[HSE06 on r²SCAN geometries] amorphous Ga-Zn-O with Ga:Zn = 1:1, O atom (bonded to 1 Ga and 2 Zn; 2.98 Å from the defect) at interstitial H (charge -1; as a hydroxyl; nearest metals Zn at 2.2 Å, Zn at 2.3 Å, Zn at 2.4 Å, Zn at 2.5 Å and Zn at 2.8 Å) (remark: such values missed their lab check; a learned potential made the glass; metals trap two of the electrons; includes a lasting rearrangement of the glass): quadrupole coupling C_Q of ¹⁷O = 5.62 MHz
[r2SCAN] amorphous InGaZnO_x (In/Ga/Zn molar ratio 2/3/1), O atom (bonded to 3 Ga; 3.44 Å from the defect) at interstitial H (charge +1; as a hydroxyl; nearest metals Ga at 2.5 Å, In at 2.6 Å, Ga at 2.7 Å, In at 2.9 Å and Ga at 2.9 Å) (remark: such values missed their lab check; a learned potential made the glass): quadrupole coupling C_Q of ¹⁷O = 5.97 MHz, field-gradient asymmetry η = 0.08
[r2SCAN] amorphous InGaZnO_x (In/Ga/Zn molar ratio 3/2/1), O atom (bonded to 2 In and 1 Ga at 1.85 to 2.28 Å), quenched structure 6, no defects (remark: such values missed their lab check; a learned potential made the glass): quadrupole coupling C_Q of ¹⁷O = 5.15 MHz, field-gradient asymmetry η = 0.34
[HSE06 on r²SCAN geometries] amorphous Ga-Zn oxide (Ga:Zn = 5:1), O atom (bonded to 2 Ga and 1 Zn at 1.83 to 1.91 Å) (the higher in coupling of 2 such), defect-free, quenched sample 6 (remark: such values missed their lab check; a learned potential made the glass): quadrupole coupling C_Q of ¹⁷O = 5.29 MHz
[LAK on r²SCAN geometries] amorphous InGaZnO_x (In/Ga/Zn molar ratio 3/1/1), O atom (bonded to 3 In and 1 Ga; to 3 In, 1 Ga and 1 Zn without the defect; 4.00 Å from the defect) at an O vacancy (charge 0; the missing O was bonded to 4 In; nearest metals In at 1.9 Å, In at 2.3 Å, In at 2.6 Å, In at 2.6 Å and In at 2.8 Å) (remark: such values missed their lab check; a learned potential made the glass; it may ionize in a larger cell): quadrupole coupling C_Q of ¹⁷O = 1.93 MHz
[HSE06 on r²SCAN geometries] amorphous In-Ga-O with In:Ga = 1:5, O atom (bonded to 3 Ga; 2.50 Å from the defect) at interstitial H (charge -1; as H on metal; nearest metals Ga at 1.5 Å, Ga at 2.3 Å, Ga at 2.9 Å, Ga at 3.3 Å and In at 3.4 Å) (remark: such values missed their lab check; a learned potential made the glass; usually not the lowest form at this charge): quadrupole coupling C_Q of ¹⁷O = 6.04 MHz
[LAK on r²SCAN geometries] amorphous In-Ga-O with In:Ga = 3:1, O atom (of a hydroxyl; neighbours In at 2.24 Å (which has 6 O), In at 2.28 Å (5 O), In at 2.33 Å (6 O); H at 1.004 Å; 1.0 Å from the defect) at interstitial H (charge +1; as a hydroxyl; nearest metals In at 2.6 Å, In at 2.6 Å, In at 2.6 Å, In at 2.8 Å and In at 3.2 Å) (remark: such values missed their lab check; a learned potential made the glass; includes a lasting rearrangement of the glass): quadrupole coupling C_Q of ¹⁷O = -4.05 MHz, field-gradient asymmetry η = 0.45
[LAK on r²SCAN geometries] amorphous InGaZnO_x (In/Ga/Zn molar ratio 1/4/1), O atom (bonded to 3 Ga; 3.52 Å from the defect) at an O vacancy holding one H (charge -1; as H on metal; the missing O was bonded to 2 Ga and 1 Zn; nearest metals Ga at 1.3 Å, Ga at 1.7 Å, Zn at 2.1 Å, Ga at 3.0 Å and Ga at 3.5 Å) (remark: such values missed their lab check; a learned potential made the glass; metals trap two of the electrons, and in HSE06 such forms are almost never as stable as charge +1): quadrupole coupling C_Q of ¹⁷O = 5.80 MHz
[HSE06 on r²SCAN geometries] amorphous In-Zn-O with In:Zn = 1:2, O atom (bonded to 1 In and 3 Zn; 3.19 Å from the defect) at an O vacancy holding one H (charge +1; as H on metal; the missing O was bonded to 1 In and 3 Zn; nearest metals Zn at 1.9 Å, Zn at 2.0 Å, In at 2.3 Å, Zn at 2.6 Å and Zn at 3.4 Å) (remark: such values missed their lab check; a learned potential made the glass): quadrupole coupling C_Q of ¹⁷O = 4.18 MHz
[HSE06 on r²SCAN geometries] amorphous In-Ga-Zn oxide (In:Ga:Zn = 4:1:1), O atom (bonded to 2 In and 1 Ga; 3.31 Å from the defect) at an O vacancy (charge +2; the missing O was bonded to 2 In and 1 Ga; nearest metals In at 2.0 Å, Ga at 2.1 Å, In at 2.7 Å, Zn at 3.1 Å and Ga at 3.1 Å) (remark: such values missed their lab check; a learned potential made the glass): quadrupole coupling C_Q of ¹⁷O = 6.23 MHz
[HSE06 on r²SCAN geometries] amorphous-phase InGaZnO₄, O atom (neighbours Zn at 1.88 Å (which has 4 O), Zn at 2.02 Å (4 O), Zn at 2.03 Å (4 O), In at 2.31 Å (4 O); 2.54 Å from the defect) at an O vacancy holding one H (charge -1; as H on metal; the missing O was bonded to 2 In, 1 Ga and 1 Zn; nearest metals In at 1.8 Å, Zn at 1.9 Å, Ga at 2.3 Å, In at 2.6 Å and Zn at 3.0 Å) (remark: such values missed their lab check; a learned potential made the glass; it may ionize in a larger cell; metals trap two of the electrons, and in HSE06 such forms are almost never as stable as charge +1): quadrupole coupling C_Q of ¹⁷O = 3.15 MHz, field-gradient asymmetry η = 0.84
[HSE06 on r²SCAN geometries] amorphous InGaZnO_x (In/Ga/Zn molar ratio 2/1/2), O atom (bonded to 1 In, 1 Ga and 2 Zn at 1.91 to 2.19 Å), quenched structure 6, no defects (remark: such values missed their lab check; a learned potential made the glass): quadrupole coupling C_Q of ¹⁷O = 2.06 MHz
[r2SCAN] amorphous In-Ga-O with In:Ga = 1:2, O atom (bonded to 1 In and 2 Ga; 2.97 Å from the defect) at an O vacancy holding two H (charge 0; as two H on metals; the missing O was bonded to 3 Ga; nearest metals Ga at 1.9 Å, Ga at 2.3 Å, Ga at 2.7 Å, Ga at 3.0 Å and Ga at 3.3 Å) (remark: such values missed their lab check; a learned potential made the glass; includes a lasting rearrangement of the glass): quadrupole coupling C_Q of ¹⁷O = 4.07 MHz, field-gradient asymmetry η = 0.20
[r2SCAN] amorphous In-Zn-O with In:Zn = 2:1, O atom (neighbours Zn at 2.02 Å (which has 4 O), In at 2.15 Å (6 O), Zn at 2.16 Å (4 O), In at 2.26 Å (6 O); 3.03 Å from the defect) at interstitial H (charge -1; as H on metal; nearest metals Zn at 1.6 Å, Zn at 2.2 Å, Zn at 2.7 Å, In at 2.8 Å and Zn at 3.0 Å) (remark: such values missed their lab check; a learned potential made the glass; usually not the lowest form at this charge; includes a lasting rearrangement of the glass): quadrupole coupling C_Q of ¹⁷O = 3.64 MHz, field-gradient asymmetry η = 0.44
[HSE06 on r²SCAN geometries] amorphous InGaZnO_x (In/Ga/Zn molar ratio 5/1/6), O atom (bonded to 1 In and 3 Zn; 2.91 Å from the defect) at an O vacancy with one H 2.7 Å away (charge -1; as H on metal; the missing O was bonded to 1 In and 3 Zn; the metals nearest to the vacant site are Zn at 1.6 Å, Zn at 1.8 Å, In at 2.0 Å, Zn at 2.2 Å and Zn at 3.1 Å) (remark: such values missed their lab check; a learned potential made the glass; it may ionize in a larger cell; metals trap two of the electrons, and in HSE06 such forms are almost never as stable as charge +1): quadrupole coupling C_Q of ¹⁷O = 2.71 MHz
[LAK on r²SCAN geometries] amorphous In-Ga-O with In:Ga = 2:1, O atom (bonded to 3 In; 3.89 Å from the defect) at interstitial H (charge -1; as H on metal; nearest metals In at 1.8 Å, In at 2.0 Å, In at 2.1 Å, Ga at 3.2 Å and In at 3.5 Å) (remark: such values missed their lab check; a learned potential made the glass; usually not the lowest form at this charge): quadrupole coupling C_Q of ¹⁷O = 4.72 MHz
[r2SCAN] amorphous InGaZnO_x (In/Ga/Zn molar ratio 5/1/3), O atom (bonded to 3 In; 3.82 Å from the defect) at interstitial H (charge -1; as a hydroxyl; nearest metals Zn at 2.3 Å, In at 2.6 Å, Ga at 2.8 Å, In at 2.9 Å and Zn at 3.0 Å) (remark: such values missed their lab check; a learned potential made the glass; it may ionize in a larger cell; metals trap two of the electrons, and in HSE06 such forms are almost never as stable as charge +1): quadrupole coupling C_Q of ¹⁷O = 5.81 MHz, field-gradient asymmetry η = 0.29
[HSE06 on r²SCAN geometries] amorphous-phase Ga₂O₃, O atom (bonded to 4 Ga at 1.92 to 2.07 Å), quenched structure 6, no defects (remark: such values missed their lab check; a learned potential made the glass): quadrupole coupling C_Q of ¹⁷O = 2.50 MHz
[r2SCAN] amorphous In-Zn-O with In:Zn = 5:1, O atom (bonded to 3 In and 1 Zn; 3.01 Å from the defect) at an O vacancy holding two H (charge 0; as two H on metals; the missing O was bonded to 2 In and 1 Zn; nearest metals Zn at 2.0 Å, In at 2.2 Å, In at 2.5 Å, Zn at 2.7 Å and In at 3.5 Å) (remark: such values missed their lab check; a learned potential made the glass; includes a lasting rearrangement of the glass): quadrupole coupling C_Q of ¹⁷O = 3.77 MHz, field-gradient asymmetry η = 0.35
[HSE06 on r²SCAN geometries] amorphous Ga-Zn-O with Ga:Zn = 1:2, O atom (bonded to 3 Ga; 3.97 Å from the defect) at an O vacancy with one H 2.6 Å away (charge -1; as H on metal; the missing O was bonded to 4 Zn; the metals nearest to the vacant site are Zn at 1.5 Å, Zn at 1.6 Å, Zn at 1.8 Å, Zn at 2.1 Å and Zn at 3.5 Å) (remark: such values missed their lab check; a learned potential made the glass; metals trap two of the electrons, and in HSE06 such forms are almost never as stable as charge +1): quadrupole coupling C_Q of ¹⁷O = 5.04 MHz
[r2SCAN] amorphous InGaZnO_x (In/Ga/Zn molar ratio 1/2/1), O atom (bonded to 1 In, 2 Ga and 1 Zn; 2.84 Å from the defect) at an O vacancy holding one H (charge -1; as H on metal; the missing O was bonded to 1 In, 1 Ga and 1 Zn; nearest metals In at 1.6 Å, Zn at 1.9 Å, Ga at 2.1 Å, Ga at 3.1 Å and Ga at 3.3 Å) (remark: such values missed their lab check; a learned potential made the glass; it may ionize in a larger cell; metals trap two of the electrons, and in HSE06 such forms are almost never as stable as charge +1; includes a lasting rearrangement of the glass): quadrupole coupling C_Q of ¹⁷O = 2.33 MHz, field-gradient asymmetry η = 0.75
[HSE06 on r²SCAN geometries] amorphous In-Zn-O with In:Zn = 1:5, O atom (bonded to 3 In and 1 Zn at 2.18 to 2.24 Å), quenched structure 3, no defects (remark: such values missed their lab check; a learned potential made the glass): quadrupole coupling C_Q of ¹⁷O = -1.28 MHz
[r2SCAN] amorphous-phase In₂O₃, O atom (bonded to 4 In; 3.18 Å from the defect) at interstitial H (charge +1; as a hydroxyl; nearest metals In at 2.6 Å, In at 2.7 Å, In at 2.7 Å, In at 2.9 Å and In at 2.9 Å) (remark: such values missed their lab check; a learned potential made the glass): quadrupole coupling C_Q of ¹⁷O = 1.60 MHz, field-gradient asymmetry η = 0.52
[r2SCAN] amorphous InGaZnO_x (In/Ga/Zn molar ratio 10/1/1), O atom (bonded to 4 In; 3.32 Å from the defect) at interstitial H (charge -1; as a hydroxyl; nearest metals In at 2.7 Å, In at 2.8 Å, In at 2.8 Å, In at 3.0 Å and In at 3.0 Å) (remark: such values missed their lab check; a learned potential made the glass; metals trap two of the electrons, and in HSE06 such forms are almost never as stable as charge +1; includes a lasting rearrangement of the glass): quadrupole coupling C_Q of ¹⁷O = 2.79 MHz, field-gradient asymmetry η = 0.70
[HSE06 on r²SCAN geometries] amorphous InGaZnO_x (In/Ga/Zn molar ratio 1/1/4), O atom (bonded to 1 Ga and 3 Zn; 3.28 Å from the defect) at an O vacancy (charge 0; the missing O was bonded to 3 Zn; nearest metals Zn at 1.6 Å, Zn at 1.7 Å, Zn at 2.1 Å, Zn at 3.0 Å and Zn at 3.0 Å) (remark: such values missed their lab check; a learned potential made the glass): quadrupole coupling C_Q of ¹⁷O = 3.76 MHz
[LAK on r²SCAN geometries] amorphous In-Ga-Zn oxide (In:Ga:Zn = 2:1:3), O atom (bonded to 4 Zn; 3.35 Å from the defect) at interstitial H (charge +1; as a hydroxyl; nearest metals Ga at 2.4 Å, In at 2.5 Å, Zn at 2.6 Å, Zn at 2.7 Å and In at 3.2 Å) (remark: such values missed their lab check; a learned potential made the glass; includes a lasting rearrangement of the glass): quadrupole coupling C_Q of ¹⁷O = 1.44 MHz
[r2SCAN] amorphous InGaZnO_x (In/Ga/Zn molar ratio 1/1/2), O atom (bonded to 4 Zn; 3.57 Å from the defect) at an O vacancy with one H 4.3 Å away (charge -1; as H on metal; the missing O was bonded to 2 In and 2 Zn; the metals nearest to the vacant site are In at 1.7 Å, Zn at 1.9 Å, Zn at 2.0 Å, Zn at 2.6 Å and Zn at 3.3 Å) (remark: such values missed their lab check; a learned potential made the glass; it may ionize in a larger cell; metals trap two of the electrons, and in HSE06 such forms are almost never as stable as charge +1; includes a lasting rearrangement of the glass): quadrupole coupling C_Q of ¹⁷O = 3.59 MHz, field-gradient asymmetry η = 0.39
[r2SCAN] amorphous In-Ga-O with In:Ga = 1:1, O atom (bonded to 1 In and 2 Ga; to 2 In and 2 Ga without the defect; 2.46 Å from the defect) at an O vacancy holding one H (charge +1; as H on metal; the missing O was bonded to 1 In and 2 Ga; nearest metals Ga at 1.9 Å, In at 2.3 Å, Ga at 2.8 Å, In at 3.5 Å and In at 3.6 Å) (remark: such values missed their lab check; a learned potential made the glass): quadrupole coupling C_Q of ¹⁷O = 5.39 MHz, field-gradient asymmetry η = 0.57
[LAK on r²SCAN geometries] amorphous In-Zn-O with In:Zn = 1:1, O atom (bonded to 3 In; to 4 In without the defect; 3.77 Å from the defect) at an O vacancy (charge +2; the missing O was bonded to 3 In and 1 Zn; nearest metals Zn at 1.8 Å, In at 2.5 Å, In at 2.7 Å, In at 2.7 Å and Zn at 3.0 Å) (remark: such values missed their lab check; a learned potential made the glass; includes a lasting rearrangement of the glass): quadrupole coupling C_Q of ¹⁷O = 3.01 MHz
[HSE06 on r²SCAN geometries] amorphous Ga-Zn-O with Ga:Zn = 2:1, O atom (bonded to 2 Ga and 1 Zn; 3.89 Å from the defect) at interstitial H (charge +1; as a hydroxyl; nearest metals Ga at 2.3 Å, Ga at 2.6 Å, Ga at 2.7 Å, Ga at 3.1 Å and Ga at 3.3 Å) (remark: such values missed their lab check; a learned potential made the glass; includes a lasting rearrangement of the glass; the sign means little, as η is near 1): quadrupole coupling C_Q of ¹⁷O = -5.05 MHz